DFT results

| Formula | System | Theory | Result |
|---|---|---|---|
| first intermediate (IM1) of the aqueous Ti(OH)$_3$-OTi(OH)$_3$ + HCl reaction (Ti–O cleavage, TiO$_2$ cluster model) | 3 further explicit waters, etchant at 1 mol/L, its parts already together, a path on which the metal first binds the new group; at this point: with the bond whole and a new group other than water on the metal | ωB97M-V/SMD//B3LYP-D4 | Wiberg bond index of the Ti–O bond to the leaving group 0.91; partial charge on the central Ti from IAO population analysis 1.43 e; q$_{IAO}$(leaving O) -0.71 e; Wiberg bond order of the new Ti–Cl bond 0.60 |
| first transition state in the aqueous cleavage of the Ti-O bond of Ti(OH)3-OSi(OH)3 (a cluster model of a silicate of Ti) by HF2⁻ | 3 further explicit waters, etchant at 1 mol/L, a path on which the metal first binds the new group; at this point: Ti-F forms | ωB97M-V/SMD//B3LYP-D4 | Wiberg bond index of the Ti–O bond to the leaving group 0.86; partial charge on the central Ti from IAO population analysis 1.51 e; q$_{IAO}$(leaving O) -0.92 e; Ti-F Wiberg bond order (forming bond) 0.07 |
| transition state in the aqueous cleavage of the Ti-O bond of Ti(OH)3-OSi(OH)3 (a cluster model of a silicate of Ti) by acid hydrolysis with H3O⁺ | 3 further explicit waters, etchant at 1 mol/L, hydrolysis; at this point: Ti-O breaks | ωB97M-V/SMD//B3LYP-D4 | Wiberg bond index of the Ti–O bond to the leaving group 0.04; partial charge on the central Ti from IAO population analysis 1.53 e; q$_{IAO}$(leaving O) -0.92 e |
| second transition state in the aqueous cleavage of the Ti-O bond of Ti(OH)3-OTi(OH)3 (a cluster model of TiO2) by HO2⁻ (keeping its O-O bond) | 3 further explicit waters, etchant at 1 mol/L, a path on which the metal first binds the new group; at this point: H transfer | ωB97M-V/SMD//B3LYP-D4 | Wiberg bond index of the Ti–O bond to the leaving group 0.91; partial charge on the central Ti from IAO population analysis 1.48 e; q$_{IAO}$(leaving O) -0.79 e |